First-principles data

Task: estimate the DFT (r2SCAN) result for Ca2AlGe3 (Pnma).
Answer: ΔE_f -0.57 eV/atom

Task: estimate the r²SCAN+rVV10 result for SrSbSe2F (P4/nmm, #129).
Answer: ΔE_f -1.92 eV/atom

Q: What does DFT (r2SCAN) give for the lithium barium nitride LiBa3N (C2/m, #12) (NM calculation)?
A: The ΔE_f is -0.38 eV/atom.

Q: What does r²SCAN+rVV10 give for ABW-type RbAlSiO4?
A: The ΔE_f is -3.06 eV/atom.

Task: estimate the r²SCAN+rVV10 result for Ti2Si2O7 (C2/m).
Answer: ΔE_f -3.10 eV/atom

Task: estimate the DFT (r2SCAN) result for the cadmium zinc sulfide CdZn3S4 (I-42m, #121).
Answer: ΔE_f -0.93 eV/atom

Q: What does DFT (r2SCAN) give for LaCd2 intermetallic (P6/mmm, #191)?
A: The ΔE_f is -0.42 eV/atom.

Task: estimate the r²SCAN+rVV10 result for Lu6FeBi2 intermetallic (P-62m, #189).
Answer: ΔE_f -0.45 eV/atom

Task: estimate the r²SCAN+U result for the scandium vanadium oxide Sc3VO6 (Ia-3, #206).
Answer: ΔE_f -3.58 eV/atom

Task: estimate the DFT (r2SCAN) result for the tin antimonide SnSb3 (R-3m, #166).
Answer: ΔE_f 0.01 eV/atom

Task: estimate the DFT (r2SCAN) result for GdFe4Ga8 intermetallic (I4/mmm, #139).
Answer: ΔE_f -0.24 eV/atom

Task: estimate the DFT (r2SCAN) result for the manganese oxide Mn5O8 (C2/m, #12).
Answer: ΔE_f -2.07 eV/atom

Task: estimate the DFT (r2SCAN) result for NbW4 intermetallic (R-3m, #166).
Answer: ΔE_f -0.05 eV/atom

Task: estimate the r²SCAN+rVV10 result for CdGaAsS (R3m, #160).
Answer: ΔE_f -0.60 eV/atom

Task: estimate the r²SCAN+rVV10 result for TeSe2 (P-3m1).
Answer: ΔE_f 0.00 eV/atom

Task: estimate the DFT (r2SCAN) result for Sc6As3Se2 (C2/m, #12).
Answer: ΔE_f -1.53 eV/atom

Q: What does DFT (r2SCAN) give for double perovskite Sr2CuIrO6?
A: The ΔE_f is -1.82 eV/atom.

Task: estimate the DFT (r2SCAN) result for HfZrOs2 intermetallic (Fm-3m, #225).
Answer: ΔE_f -0.74 eV/atom

Q: What does DFT (r2SCAN) give for ZrTiN (Pmmn)?
A: The ΔE_f is -1.35 eV/atom.

Q: What does DFT (r2SCAN) give for Pt2Cu (P-3m1)?
A: The ΔE_f is -0.12 eV/atom.

Task: estimate the optB86b-vdW result for Nb3MoSe8 (Pm).
Answer: ΔE_f -0.82 eV/atom

Q: What does DFT (r2SCAN) give for TaVC (P3m1)?
A: The ΔE_f is -0.56 eV/atom.

Q: What does DFT (r2SCAN) give for the calcium rhodium carbide Ca3RhC4 (C2/m, #12)?
A: The ΔE_f is -0.29 eV/atom.

Q: What does DFT-PBEsol give for Co2Ni3 intermetallic (I4/mmm, #139)?
A: The ΔE_f is -0.01 eV/atom.

Q: What does DFT (r2SCAN) give for Mn7SiO12 (I41/acd)?
A: The ΔE_f is -2.23 eV/atom.
When it is measured, the formation enthalpy is -4260 kJ/mol, or -2.2076 eV/atom (braunite, 298.15 K).

Task: estimate the DFT (r2SCAN) result for MnFe2Ga3 (P4/mmm).
Answer: ΔE_f -0.08 eV/atom

Task: estimate the DFT (r2SCAN) result for the indium gallium nitride InGaN2 (I-42d, #122).
Answer: ΔE_f -0.34 eV/atom

Task: estimate the DFT (r2SCAN) result for the bismuth molybdenum oxide Bi6MoO12 (R-3, #148).
Answer: ΔE_f -1.48 eV/atom

Q: What does hybrid DFT (HSE06) give for the strontium tungsten oxide SrW2O6 (C2/m, #12)?
A: The ΔE_f is -2.38 eV/atom.

Task: estimate the hybrid DFT (HSE06) result for Zn2TeSe (R3m, #160).
Answer: ΔE_f -0.72 eV/atom

Q: What does DFT (r2SCAN) give for the magnesium cadmium tin arsenide MgCdSn2As4 (I-4, #82)?
A: The ΔE_f is -0.31 eV/atom.

Q: What does DFT (r2SCAN) give for NaYMgMoO6 (P21, #4)?
A: The ΔE_f is -2.81 eV/atom.